Within r2SCAN+U, Fe2AsF3 (#119) is found to have a spin polarisation of the current along its most favourable direction of 0.0 %, a largest altermagnetic band splitting of 0.00 eV, an avg. altermagnetic splitting ΔE_avg of 0.000 eV and an altermagnetic (AM) stabilisation energy ΔE = min(E_non-AM) − min(EAM) of -201.1 meV per magnetic atom.
Within r2SCAN+U, LiFeMoO4Cl (P21/m) is found to have a spin polarisation of the current along its most favourable direction of 0.0 %, a largest altermagnetic band splitting of 0.00 eV and an avg. altermagnetic splitting ΔE_avg of 0.000 eV.
Within r2SCAN, BaNd2CuO5 (#127) is found to have a spin polarisation of the current along its most favourable direction of 0.0 %, a largest altermagnetic band splitting of 0.00 eV, an avg. altermagnetic splitting ΔE_avg of 0.000 eV and an altermagnetic (AM) stabilisation energy ΔE = min(E_non-AM) − min(EAM) of -1.5 meV per magnetic atom.
cesium chromium tribromide (#15) was studied in r2SCAN+U+rVV10, where its spin polarisation of the current along its most favourable direction equals 0.0 %, its largest altermagnetic band splitting equals 0.00 eV, its avg. altermagnetic splitting ΔE_avg equals 0.000 eV and its altermagnetic (AM) stabilisation energy ΔE = min(E_non-AM) − min(EAM) equals -0.2 meV per magnetic atom.
Mn2O3(OH) (#4) was studied in r2SCAN+U, where its spin polarisation of the current along its most favourable direction equals 0.0 %, its largest altermagnetic band splitting equals 0.00 eV, its avg. altermagnetic splitting ΔE_avg equals 0.000 eV and its altermagnetic (AM) stabilisation energy ΔE = min(E_non-AM) − min(EAM) equals -83.1 meV per magnetic atom.
Within r2SCAN+U, FeSbO3 (#160) is found to have a spin polarisation of the current along its most favourable direction of 0.0 %, a largest altermagnetic band splitting of 0.00 eV and an avg. altermagnetic splitting ΔE_avg of 0.000 eV.
MgMnO3 (R3c) was studied in r2SCAN+U, where its spin polarisation of the current along its most favourable direction equals 0.0 %, its largest altermagnetic band splitting equals 0.00 eV, its avg. altermagnetic splitting ΔE_avg equals 0.000 eV and its altermagnetic (AM) stabilisation energy ΔE = min(E_non-AM) − min(EAM) equals -32.7 meV per magnetic atom.
Within r2SCAN+U, yavapaiite-type BaMo(PO4)2 is found to have a spin polarisation of the current along its most favourable direction of 0.0 %, a largest altermagnetic band splitting of 0.00 eV and an avg. altermagnetic splitting ΔE_avg of 0.000 eV.
Within r2SCAN+rVV10, K2CuMnCl6 (#55) is found to have a spin polarisation of the current along its most favourable direction of 0.0 %, a largest altermagnetic band splitting of 0.00 eV, an avg. altermagnetic splitting ΔE_avg of 0.000 eV and an altermagnetic (AM) stabilisation energy ΔE = min(E_non-AM) − min(EAM) of -39.0 meV per magnetic atom.
BaRuCl6 (#166) was studied in r2SCAN+rVV10, where its spin polarisation of the current along its most favourable direction equals 0.0 %, its largest altermagnetic band splitting equals 0.00 eV and its avg. altermagnetic splitting ΔE_avg equals 0.000 eV.
Within r2SCAN, CsCu2F6 (I41/amd) is found to have a spin polarisation of the current along its most favourable direction of 96 %, a largest altermagnetic band splitting of 0.58 eV, an avg. altermagnetic splitting ΔE_avg of 0.188 eV and an altermagnetic (AM) stabilisation energy ΔE = min(E_non-AM) − min(EAM) of 10.2 meV per magnetic atom.
Within r2SCAN+rVV10, ScCrN2 (C2/m) is found to have a spin polarisation of the current along its most favourable direction of 0.0 %, a largest altermagnetic band splitting of 0.00 eV and an avg. altermagnetic splitting ΔE_avg of 0.000 eV.
LiCuMnSe2 (P21/m) was studied in r2SCAN, where its spin polarisation of the current along its most favourable direction equals 0.0 %, its largest altermagnetic band splitting equals 0.00 eV and its avg. altermagnetic splitting ΔE_avg equals 0.000 eV.
Within r2SCAN, KCuCr2Se4 (#5) is found to have a spin polarisation of the current along its most favourable direction of 0.0 %, a largest altermagnetic band splitting of 0.00 eV, an avg. altermagnetic splitting ΔE_avg of 0.000 eV and an altermagnetic (AM) stabilisation energy ΔE = min(E_non-AM) − min(EAM) of -3.2 meV per magnetic atom.
Within r2SCAN+rVV10, Na2AgHgCl6 (#14) is found to have a spin polarisation of the current along its most favourable direction of 0.0 %, a largest altermagnetic band splitting of 0.00 eV, an avg. altermagnetic splitting ΔE_avg of 0.000 eV and an altermagnetic (AM) stabilisation energy ΔE = min(E_non-AM) − min(EAM) of -6.5 meV per magnetic atom.
Li2RuSbO6 (#34) was studied in r2SCAN, where its spin polarisation of the current along its most favourable direction equals 0.0 %, its largest altermagnetic band splitting equals 0.00 eV, its avg. altermagnetic splitting ΔE_avg equals 0.000 eV and its altermagnetic (AM) stabilisation energy ΔE = min(E_non-AM) − min(EAM) equals -24.7 meV per magnetic atom.
Within r2SCAN, Mn2TlAsTe (#99) is found to have a spin polarisation of the current along its most favourable direction of 0.0 %, a largest altermagnetic band splitting of 0.00 eV, an avg. altermagnetic splitting ΔE_avg of 0.000 eV and an altermagnetic (AM) stabilisation energy ΔE = min(E_non-AM) − min(EAM) of -2.4 meV per magnetic atom.
vanadium sesquioxide (#73) was studied in r2SCAN+U, where its spin polarisation of the current along its most favourable direction equals 0.0 %, its largest altermagnetic band splitting equals 0.00 eV and its avg. altermagnetic splitting ΔE_avg equals 0.000 eV.
Sr2CoInO5 (#46) was studied in r2SCAN, where its spin polarisation of the current along its most favourable direction equals 0.0 %, its largest altermagnetic band splitting equals 0.00 eV, its avg. altermagnetic splitting ΔE_avg equals 0.000 eV and its altermagnetic (AM) stabilisation energy ΔE = min(E_non-AM) − min(EAM) equals -1.6 meV per magnetic atom.
vanadium oxydibromide (#40) was studied in r2SCAN+U+rVV10, where its spin polarisation of the current along its most favourable direction equals 0.0 %, its largest altermagnetic band splitting equals 0.00 eV, its avg. altermagnetic splitting ΔE_avg equals 0.000 eV and its altermagnetic (AM) stabilisation energy ΔE = min(E_non-AM) − min(EAM) equals -0.4 meV per magnetic atom.
Within r2SCAN, MnFeCu2P2 (P4222) is found to have a spin polarisation of the current along its most favourable direction of 0.0 %, a largest altermagnetic band splitting of 0.00 eV, an avg. altermagnetic splitting ΔE_avg of 0.000 eV and an altermagnetic (AM) stabilisation energy ΔE = min(E_non-AM) − min(EAM) of -5.3 meV per magnetic atom.
cobaltkieserite (CoSO4·H2O) was studied in r2SCAN, where its spin polarisation of the current along its most favourable direction equals 0.0 %, its largest altermagnetic band splitting equals 0.00 eV, its avg. altermagnetic splitting ΔE_avg equals 0.000 eV and its altermagnetic (AM) stabilisation energy ΔE = min(E_non-AM) − min(EAM) equals -4.7 meV per magnetic atom.
Within r2SCAN+U, NiMnO3 (#161) is found to have a spin polarisation of the current along its most favourable direction of 0.0 %, a largest altermagnetic band splitting of 0.00 eV, an avg. altermagnetic splitting ΔE_avg of 0.000 eV and an altermagnetic (AM) stabilisation energy ΔE = min(E_non-AM) − min(EAM) of -23.1 meV per magnetic atom.
Within r2SCAN+rVV10, CdMnTe2 (#160) is found to have a spin polarisation of the current along its most favourable direction of 0.0 %, a largest altermagnetic band splitting of 0.00 eV and an avg. altermagnetic splitting ΔE_avg of 0.000 eV.